DFT results

[PBEsol] rhombohedral Co5Pd3 (R3m, No. 160), non-spin-polarized: density of states within about 0.2 eV of the Fermi level = 2.548 states/eV per atom, energy relative to the ferromagnetic start = 288.3 meV per Co atom
[HSE06] trigonal SnY4S7 (P-3m1, No. 164), same cell size and shape as SnBi4S7: calculated band gap = 2.10 eV